Simulation summary

Crystal, Space group, System, Theory, Remark, Result
HfTiVN3, P3m1, +0.8% biaxial strain in the (0001) plane, DFT-r2SCAN, -, lowest optical-branch frequency at the BZ center (negative for an imaginary mode) 132.8 1/cm
TiPt4, I4/m, -, DFT-HSE06, -, electronic DOS in a window of about ±0.4 eV centered on the Fermi energy 0.823 states/eV per atom; G_VRH 81.09 GPa; E_VRH 220.0 GPa; stiffness matrix element C11 363.8 GPa; stiffness matrix element C12 185.6 GPa; stiffness matrix element C13 218.8 GPa
SnSb4Se7, P-3m1, -, rVV10, without LO-TO splitting, highest-frequency Γ mode without LO–TO splitting 190 1/cm
BeCaBaSb2, Cmc2_1, -, DFT-r2SCAN, -, volume 30.1 Å³ per atom